DFT results

The (10-10) surface of NiRhF6 (R-3) (5.7 Å film) was studied in HSE (remark: doubtful: this k-mesh is coarse for a metal), where its E$_{vac}$ − E$_{VBM}$ equals 9.75 eV.
A Zn substitutional on Sn in Ni3Sn-type Mn$_3$Sn (1 out of 6) was studied in r²SCAN, where its cell parameter a equals 5.729 Å, its c-axis length equals 4.594 Å, its ⟨d⟩ from the doped site to its 12 NNs equals 2.812 Å and its ΔV$_{atom}$/V$_{atom}$ equals -1.446 %.
Within PBEsol+D3(BJ), a Cl substitutional on S in Cd$_3$MgSTe$_3$ (P3m1, #156) (1 out of 4) is found to have a theoretical largest eigenvalue gap in the neighborhood of the Fermi level of 0.574 eV and a theoretical E$_{LUMO}$ − E$_{HOMO}$ of 0.000 eV.
Within GGA-PBEsol, NbMo6 (R-3) is found to have a density of electronic states g(E) within roughly 0.4 eV on either side of the Fermi level of 0.570 states/eV per atom.
Within MACE-MPA-0 (machine-learned potential), a Br substitutional on Se (site 3 of 4) in GeSb$_4$Se$_7$ (P$\bar{3}$m1, #164) (1 out of 28) (remark: doubtful: it includes the strain energy of another functional's geometry) is found to have an energy of substitution of -0.41 eV.
InLiMgO$_3$(010) surface (Imm2, #44) (10.7 Å slab) was studied in HSEsol, where its electron affinity χ equals 2.60 eV.
Within PBEsol+SOC, a neutral Ni vacancy in MgNiO3 (R-3) (40-atom cell) is found to have a net spin magnetization integrated over the cell of 3.998 μ_B, a maximum local spin moment of 0.515 μ_B and a highest atom-resolved orbital moment m$_L$ in absolute value of 0.009 μ_B.
A neutral Cr vacancy defect in Ag$_2$CrO$_2$ (P$\bar{3}$m1, #164) (35-atom supercell, referenced to the pure elements) was studied in HSE (remark: doubtful: it includes the strain energy of another functional's geometry), where its energy of formation equals 7.17 eV.
The (10-10) surface of RhPt2Ga2 (P-3m1) (10.7 Å film) was studied in HSE12 (remark: doubtful: it includes the strain energy of another functional's geometry), where its γ$_{surf}$ equals 2.05 J/m^2.
Within HSE, a Ni substitutional on Pt (7-fold site) in Nb$_4$Pt$_5$Sn$_5$ (P1, #1) (1 out of 10) (remark: doubtful: it includes the strain energy of another functional's geometry) is found to have an energy of substitution of 1.11 eV.
Within r²SCAN, a Si substitutional on Ge in Ga$_2$GeNa$_2$S$_6$ (Fdd2, #43) (1 out of 4) is found to have an energy of substitution of -1.10 eV.
Within r²SCAN, Lu substituting for Ag in AgInTe2 (I-42d) (1 in 8) is found to have a cell parameter a of 6.565 Å, a c-axis length of 13.05 Å, a ⟨d⟩ from the doped site to its 4 NNs of 2.883 Å and a ΔV$_{atom}$/V$_{atom}$ of 3.113 %.
Within r²SCAN, Br$_4$Cl$_2$Rb$_2$Tc(101) surface (I4/mmm, #139) (11.7 Å slab) is found to have a mean nearest-neighbour distance of 2.668 Å, a z$_{max}$ − z$_{min}$ of the slab's atomic positions of 8.921 Å and a shortest nearest-neighbor distance of 2.345 Å.
Al$_3$As$_2$InP$_2$(11$\bar{2}$0) surface (R3m, #160) (10.0 Å slab) was studied in HSE12+SOC (remark: doubtful: it includes the strain energy of another functional's geometry), where its γ$_{surf}$ equals 0.81 J/m^2.
Within PBEsol+D3, BaCdOS(11$\bar{2}$0) surface (P6$_3$mc, #186) (4.2 Å slab) is found to have a theoretical smallest direct gap of 2.703 eV.
Mg substituting for In (next to 12 In) in In7Al (Fm-3m) (1 in 28) was studied in BLYP (remark: doubtful), where its density of electronic states g(E) within roughly 0.4 eV on either side of the Fermi level equals 0.561 states/eV per atom.